r²SCAN+rVV10 predicts that SrAg₂GeS₄ (I222) has a computed smallest direct band-gap energy Eg,dir of 0.94 eV.
DFT-HSE06 predicts that barium bismuth sulfide (BaBi₂S₄) (Pnma) has a computed smallest direct band-gap energy Eg,dir of 2.26 eV, a theoretical density of 5.94 g/cc and an energy above the lowest-energy combination of other phases of -45 meV/atom.
DFT-HSE06 gives La₅LuYSc₃Al₅SiO₂₃N (C2) a computed smallest direct band-gap energy Eg,dir of 3.57 eV, a computed Eg^SOC of 3.54 eV, a theoretical density of 5.34 g/cc and an energy above the lowest-energy combination of other phases of 31 meV/atom.
HSE06+D3 gives cuprite (Cu₂O) a computed smallest direct band-gap energy Eg,dir of 2.07 eV and a theoretical density of 6.30 g/cc. Experimentally, Cu2O (Pn-3m) has a band gap of 2.17 eV (cuprite) and a density of 6 g/cm³ (cubic, 298 K).
DFT-HSE06 gives Ra₂LaSbO₆ (Fm3̄m) a computed smallest direct band-gap energy Eg,dir of 5.47 eV and a computed Eg^SOC of 5.47 eV.
DFT-HSE06 predicts that CsLa2PS2 (R-3m) has a computed smallest direct band-gap energy Eg,dir of 1.53 eV and a computed Eg^SOC of 1.16 eV.
DFT-HSE06 gives SnONH (R3m) a computed smallest direct band-gap energy Eg,dir of 3.42 eV.
r²SCANh gives lithium molybdenum sulfide (Li₂Mo₃S₄) (P1) a computed smallest direct band-gap energy Eg,dir of 2.29 eV, a computed Eg^SOC of 2.17 eV, a theoretical density of 4.84 g/cc and an energy above the lowest-energy combination of other phases of -22 meV/atom.
DFT-HSE06 predicts that Ru2PoTe3 (R-3) has a computed smallest direct band-gap energy Eg,dir of 0.82 eV and a computed Eg^SOC of 0.49 eV.
DFT-HSE06 gives LiAl2SbTe2 (Cmc21) a computed smallest direct band-gap energy Eg,dir of 2.16 eV and a computed Eg^SOC of 1.99 eV.
DFT-HSE06 gives thallium indium selenide (TlInSe₂) (I4̄2d) a computed smallest direct band-gap energy Eg,dir of 2.65 eV. Experimentally, TlInSe2 (TlSe type, I4/mcm) has a smallest direct gap of 1.36 eV (single crystal, forbidden direct transition fit, optical absorption).
DFT-HSE06 predicts that Na₂Ho₂SnGe₃Te₈ (Pm) (remark: 4f levels left out) has a computed smallest direct band-gap energy Eg,dir of 0.98 eV and a computed Eg^SOC of 0.90 eV.